La<sub>2</sub>GeF<sub>2</sub> (space group P-3m1); r²SCAN; ρ 5.74 g/cm^3; energy relative to competing phases 72 meV per atom; energy of cohesion 5.48 eV atom⁻¹
CsLiCl<sub>2</sub> (space group P4/nmm); r2SCAN+rVV10 (remark: without LO-TO splitting); highest Γ-point phonon frequency 387 cm^-1
LaRhAl<sub>4</sub>Si<sub>2</sub> (space group P4/mmm); r²SCAN; ρ 4.64 g/cm^3; energy relative to competing phases -49 meV per atom; energy of cohesion 4.82 eV atom⁻¹; electronic DOS g(E<sub>F</sub>) 0.30 per eV per atom
CdS (space group P6<sub>3</sub>/mmc); HSE06+D3; formation energy -0.67 eV atom⁻¹ [experiment: CdS (α (hexagonal), P63mc): formation enthalpy -162 kJ/mol (298 K)]
CaRhAs (space group Pnma); r²SCAN; average C<sub>abs</sub>/V of a small sphere in water (λ = 700–1350 nm) 8.9 μm² per μm³; average C<sub>abs</sub>/V of a small sphere in water (λ = 400–700 nm) 18.7 μm² per μm³
SrNi3Ge2 (space group P63/mmc); DFT-LDA; magnetic moment per atom 0.00 μB/atom
CaIr<sub>2</sub>B<sub>2</sub> (space group Fddd); r²SCAN; magnetic moment per atom 0.00 μB/atom
Ba(SeH)2 (space group C2/c); HSE; calculated smallest direct gap 3.36 eV
TaHS<sub>2</sub> (space group P6<sub>3</sub>/mmc); rev-vdW-DF2; ρ 6.75 g/cm^3; energy relative to competing phases -89 meV per atom
WO<sub>2</sub>I<sub>2</sub>·H<sub>2</sub>O (space group Pmn2<sub>1</sub>); r2SCAN+rVV10; ρ 5.46 g/cm^3; energy of cohesion 4.27 eV atom⁻¹
ZrTe4Se (space group Cmcm); r2SCAN+D4; volume 33.0 Å³ per atom
YRu2Ge2 (space group I4/mmm); r²SCAN; solar-weighted absorptance of a planar surface 50 %; plasmonic FOM (−Re ε/Im ε) at 633 nm 0.00; reflectance (633 nm) 47 %; visible light transmittance of a film 10 nm thick 30 %; absolute reflectance anisotropy between polarizations at 633 nm 5 points; ratio of the second-largest to the largest principal plasma energy 0.72
monoclinic K<sub>2</sub>TeBr<sub>6</sub>; r2SCAN+rVV10; magnetic moment per atom 0.00 μB/atom
LiH<sub>2</sub>AsO<sub>4</sub> (space group Ama2); r2SCAN+rVV10; ρ 3.18 g/cm^3; energy relative to competing phases 45 meV per atom; energy of cohesion 4.06 eV atom⁻¹
Ga<sub>2</sub>Te<sub>3</sub> (space group Cc); at 0 K, r2SCAN; largest clamped electro-optic coefficient 14.62 pm/V; largest product of refractive index cubed and clamped Pockels coefficient 474.8 pm/V; maximum clamped electro-optic figure of merit n³r/ε (ε along the field) 32.25 pm/V
Cd<sub>2</sub>SbP<sub>2</sub>I (space group C2/c); r2SCAN+rVV10 (remark: without LO-TO splitting); highest Γ-point phonon frequency 458 cm^-1